Calculated properties

Calculations on MgTa2Pt9 intermetallic (P4/mmm) with DFT-r2SCAN yield a minimum Ta–Pt interatomic distance of 2.69 Å, a shortest Pt–Pt bond length of 2.78 Å and a minimum Mg–Pt interatomic distance of 2.80 Å.
With DFT-r2SCAN, we obtain for Sb3O(PO4)3 (P21/m) a computed SOC-corrected minimum direct gap of 1.72 eV.
With DFT-r2SCAN, we obtain for Au5In2Ga intermetallic (P1) an ε″ (interband, 3 eV) of 7.8 and an ε″ (interband, 5 eV) of 4.4.
Calculations on Ti4TaBi2 intermetallic (I4/mcm) with DFT-r2SCAN yield an electron occupation of the 3d subshell per titanium atom of 2.9, a DOS-weighted average of E − EF over occupied Ti 3d states of -1.30 eV, an electron occupation of the 5d subshell per tantalum atom of 4.2, a DOS-weighted average of E − EF over occupied Ta 5d states of -1.85 eV, an electron occupation of the 6s subshell per bismuth atom of 1.7 and a DOS-weighted average of E − EF over occupied Bi 6s states of -11.05 eV.
Calculations on Au2Zn4Ga intermetallic (C2/m) with DFT-r2SCAN yield an electron occupation of the 5d subshell per gold atom of 9.7, a DOS-weighted average of E − EF over occupied Au 5d states of -5.32 eV, an electron occupation of the 3d subshell per zinc atom of 10, a DOS-weighted average of E − EF over occupied Zn 3d states of -7.68 eV, an electron occupation of the 4s subshell per gallium atom of 1.6 and a DOS-weighted average of E − EF over occupied Ga 4s states of -6.68 eV.
With DFT-r2SCAN, we obtain for YSc2Ga2 intermetallic (P4/mbm) an electron occupation of the 4p subshell per gallium atom of 2.5 and a DOS-weighted average of E − EF over occupied Ga 4p states of -1.81 eV.
With r2SCAN+rVV10, we obtain for UTeI (Pmmn) an a-axis hole mass mh,a of 1.3 m0.
With DFT-r2SCAN, we obtain for Ni2NbIn (Fm-3m) an electron occupation of the 5p subshell per indium atom of 2.6 and a DOS-weighted average of E − EF over occupied In 5p states of -3.57 eV.
Calculations on Nb12Al3Sn intermetallic (Pmmm) with DFT-r2SCAN yield a mean atomic volume of 17.7 Å³/atom.
With r2SCAN+rVV10, we obtain for C2H9ClFeN3O3S (P-1) a hole mass mh at 10° off the b-axis of 3.9 m0, a mh at 15° to the (100) plane normal of 19 m0 and a mh* (3° from c*) of 40 m0.
With DFT-r2SCAN, we obtain for calcium niobium oxide (CaNb2O6) (C2/m) an electron density-of-states effective mass of 1.9 m0, an electron effective density of states (Nc) at 300 K of 6.4e+19 cm⁻³, a splitting between the lowest and second-lowest conduction bands of 0.40 eV, a hole eff. mass of 1.8 m0, a DOS effective mass m*_DOS (holes) of 3.5 m0 and a VB effective density of states at 300 K of 1.6e+20 cm⁻³.
With r2SCAN+rVV10, we obtain for calcium tin chloride (Ca5SnCl12) (C2/m) an electron occupation of the 5s subshell per tin atom of 2.0, a band center ε_5s − E_VBM of occupied Sn states of -4.29 eV, an electron occupation of the 5p subshell per tin atom of 1.3, an electron occupation of the 3p subshell per chlorine atom of 5.7 and a band center ε_3p − E_VBM of occupied Cl states of -2.36 eV.